DFT results

With PW91, we obtain for Mo1 W1 [Cmmm, no. 65] (remark: doubtful: it includes the strain energy of another functional's geometry) an energy difference ΔE with respect to the Cmme phase of 2.04 meV per atom.

With DFT (PBEsol), we obtain for TiMo [Pm-3m] (remark: doubtful: it includes the strain energy of another functional's geometry) an energy difference ΔE with respect to the Cmme phase of -20.34 meV per atom.